formula & symmetry & system & functional & result \\
\hline
Sr3SnSe4 & P4/mmm & free holes & HSE06 + SOC & Seebeck coefficient at 900 K (doping 1e+18 per cm³) 502 μV/K; Seebeck coefficient at 900 K (doping 1e+19 per cm³) 324 μV/K; Seebeck coefficient at 900 K (doping 1e+20 per cm³) 136 μV/K \\
Ba2CuZnO2Se2 & P3m1 & - & r2SCAN & rms displacement at 298 K (Ba, c) 0.122 Å; rms displacement at 298 K (Ba, perpendicular to c) 0.099 Å; rms displacement at 298 K (Cu, c) 0.115 Å; rms displacement at 298 K (Cu, perpendicular to c) 0.132 Å; rms displacement at 298 K (Zn, c) 0.109 Å; rms displacement at 298 K (Zn, perpendicular to c) 0.117 Å \\
FeAs2O6 & C2/m & 600 K & r²SCAN+U & frequency below which heat is carried (50%) 105 cm-1; frequency below which heat is carried (90%) 379 cm-1 \\
InAlSb2 & I-42d & - & r²SCAN+rVV10 & rms displacement along one axis at 0 K (In) 0.043 Å; rms displacement along one axis at 0 K (Al) 0.055 Å; rms displacement along one axis at 0 K (Sb) 0.040 Å \\